Calculations on Y3Ga2Si3 (Cmcm) with DFT-r2SCAN yield a plasma frequency ω<sub>p</sub> of 2.64 eV, a root-mean-square Fermi velocity of 3.83 ×10⁵ m/s, a bulk resistivity × electron mean free path of 29.2 ×10⁻¹⁶ Ω m², a minimum plasma frequency of 2.41 eV, an ω<sub>p</sub>,max of 3.00 eV and a ρλ along the most favorable axis of 22.8 ×10⁻¹⁶ Ω m². With DFT-r2SCAN, we obtain for Ta<sub>4</sub>NiSi (I422, No. 97) a plasma frequency ω<sub>p</sub> of 1.95 eV, a root-mean-square Fermi velocity of 2.28 ×10⁵ m/s, a bulk resistivity × electron mean free path of 33.1 ×10⁻¹⁶ Ω m², a minimum plasma frequency of 1.78 eV, an ω<sub>p</sub>,max of 2.24 eV and a ρλ along the most favorable axis of 24.9 ×10⁻¹⁶ Ω m².